Within r2SCAN+D3(BJ)-ATM, the O_N defect (4-fold site) in beta-NaN3 (on 1 of 39 sublattice sites) is found to have a total spin magnetic moment of the cell of 1 μB and a highest spin magnetic moment among all atomic sites of 0.282 μB. The V_Zn× defect (next to 4 Pd and 4 Zn) in HfPdZn2 in F-43m (32-atom host supercell) was studied in DFT (r2SCAN), where its mean outward NN displacement Δr around the defect equals -0.041 Å and its greatest distance moved by any host atom equals 0.048 Å.